Simulation summary

According to r2SCAN meta-GGA, Zn$_{2}$BeP$_{2}$ (space group P4$_{2}$/nmc) has a magnetic moment per atom of 0.00 Bohr magnetons per atom.
At the r²SCAN+rVV10 level, P-3c1 Mg4Nb2O9(0001) on I-42d SiO2(101) shows a work of separation W$_{sep}$ of 1.12 J m⁻², a shortest interatomic distance across the interface of 1.64 Å and an interface dipole Δ of -3.15 eV.
At the r²SCAN+rVV10 with HSE06 band edges level, Fm-3m KF(100) on P212121 GeF2(100) shows a valence band offset E$_{v}$(film) − E$_{v}$(substrate) of -1.99 eV and a conduction band offset E$_{c}$(film) − E$_{c}$(substrate) of 1.27 eV.
At the r²SCAN+rVV10 with HSE06 band edges level, cubic ZnTe(110) on trigonal MgAl$_{2}$C$_{2}$(0001) shows a valence band offset E$_{v}$(film) − E$_{v}$(substrate) of -0.0682 eV and a conduction band offset E$_{c}$(film) − E$_{c}$(substrate) of -0.560 eV.
At the r²SCAN+rVV10 with HSE06 band edges level, the single-layer α-In$_{2}$Se$_{3}$ (tetrahedral In down)/VN(100) interface (remark: this method failed a lab check: a barrier's change between two contacts, against spectra) shows an n-type SBH of 0.0471 eV and a p-type SBH of 1.49 eV.
According to r²SCAN+rVV10 with HSE06 band edges, Fm-3m Pt(100) on I4/mmm Ba2ZrO4(001) (remark: this method failed a lab check: a barrier's change between two metals on one substrate) has an n-type SBH of 1.70 eV and a p-type SBH of 2.91 eV.
At the r²SCAN+rVV10 level, a hexagonal WSe$_{2}$(0001)/tetragonal CdSnP$_{2}$(101) junction shows a work of separation W$_{sep}$ of 0.372 J m⁻², a shortest interatomic distance across the interface of 2.95 Å and an interface dipole Δ of -0.279 eV.
According to r²SCAN+rVV10, a cubic Li$_{2}$Se(110)/cubic Ge(110) junction, lattice match 2 has a work of separation W$_{sep}$ of 1.08 J m⁻², a shortest interatomic distance across the interface of 2.54 Å and an interface dipole Δ of -1.48 eV.